Calculated properties

KIF2 (P63/mmc), +1.5% biaxial strain in the (10-10) plane by HSEsol -> calculated electronic band gap 2.9 eV
ScAsS4 (P-1) by rVV10 -> shear modulus (VRH average) 14.72 GPa, E_VRH 36.95 GPa, highest Γ-point phonon frequency of the simulation cell 412.8 1/cm, Poisson's ratio (Voigt–Reuss–Hill average) 0.256
P2Se3 (P-3m1) by r²SCAN+rVV10 (remark: doubtful: the gap is so narrow that the bands may be inverted) -> average electron effective mass 0.10 m0
CuAgLa2 (Amm2) by MACE-MPA-0 (machine-learned potential) -> formation energy -0.2 eV per atom
CdCa2SO6 (R-3) by r2SCAN -> average volume per atom 11 A^3/atom
Sn3PtS7Se (R3m) by PET-OMat-S (machine-learned potential) -> formation energy -0.4 eV per atom
ScZrN (P-6m2), +0.75% biaxial strain in the (11-20) plane by PBEsol -> density of states within about 0.2 eV of the Fermi energy 0.370 states/eV per atom, E_strain 1.466 meV per atom, mean biaxial stress (tension positive) 2.012 GPa
Zn2Ir4TiHf (P4/mmm) by r2SCAN -> density of states within about 0.2 eV of the Fermi energy 0.107 states/eV per atom
HfRhIrSn (F-43m) by HISS (remark: doubtful: the cell is unstable against strain in DFT) -> C11 54.99 GPa, C12 305.3 GPa, C44 78.88 GPa
BSi2Bi (I-42d) by r2SCAN -> average volume per atom 19 A^3/atom
H2HgF4 (C2/m) by optB88-vdW -> average volume per atom 11 A^3/atom
YTaO4 (Cmc21) by MACE-MPA-0+D3(BJ) (machine-learned potential) -> lowest zone-centre optic mode frequency (negative when imaginary) 70.79 1/cm
RuPtW (P4/nmm), on the lattice of WPtCu by r2SCAN -> e-ph resistivity at room temperature (I ∥ ab) 13.77 μΩ cm, c-axis ρe-ph at room temperature 69.11 μΩ cm, electron-phonon coupling strength λ 0.450, electron mean free path λ (300 K) 5.385 nm
In2H2O2SeS (Pm) by PBEsol -> formation energy -1.0 eV per atom
ZnAg3 (Pm-3m) by PBEsol -> density of states within about 0.2 eV of the Fermi energy 0.267 states/eV per atom, average Fermi velocity 11.74 10⁵ m/s, intraband plasma frequency ωp (isotropic average) 8.352 eV, (ρλ)_avg over directions 8.892 10⁻¹⁶ Ω m²
BeKP (P63/mmc) by PBEsol -> average volume per atom 20 A^3/atom
SrN3F (P21/m) by HSE06 (remark: doubtful: it includes the strain energy of another functional's geometry) -> formation energy -1.2 eV per atom
AuYC2 (Amm2), on the lattice of YRhC2 by HISS -> calculated electronic band gap 0.0 eV
4H-Ge (P63/mmc) by HSE12s -> calculated electronic band gap 0.6 eV
Ag2ZrLaSb2 (P-3m1) by PBEsol (remark: without LO-TO splitting) -> maximum zone-center phonon frequency (no LO-TO splitting) 178 1/cm
Zn2Cd3S4Se (R3m), -1.5% uniaxial strain along [11-20] by HSE06 -> calculated minimum direct energy gap 1.666 eV, E_strain 1.033 meV per atom, axial stress under uniaxial loading (tensile positive) -0.930 GPa
Mo5Sc (C2/m), at 12 GPa by MACE-MPA-0 (machine-learned potential) (remark: without LO-TO splitting) -> maximum zone-center phonon frequency (no LO-TO splitting) 303 1/cm
stannite-type ZnCu2GeSe4, +5.4% shear strain between [001] and [100] by LDA -> E_strain 8.169 meV per atom, shear stress τ 2.338 GPa
Ga2Ru4ScHf5 (I4/mmm) by PBEsol -> formation energy -0.6 eV per atom
CaB2SiO6 (R-3), +1% biaxial strain in the (11-20) plane by PBEsol -> calculated electronic band gap 5.8 eV
Pb3Au6Nb2Ta (Cmmm), on the lattice of TaNb2Au6Ga3 by HSEsol -> density of states within about 0.4 eV of the Fermi energy 0.371 states/eV per atom
Mg2YN (R-3m) by PBEsol -> B0 57 GPa
MoTa4Nb3 (P4/mmm) by r2SCAN -> formation energy 0.0 eV per atom
ZrHfCa2P4 (P2/m) by BEEF-vdW -> average volume per atom 21 A^3/atom
In2SSe2 (Cc) by r2SCAN -> mean interatomic distance between indium and its 4 nearest neighbouring atoms 2.581 Å
TiZr4 (R-3m) by HSE06 -> calculated electronic band gap 0.0 eV
GaCo3 (Fm-3m) by PBEsol (remark: doubtful) -> average volume per atom 11 A^3/atom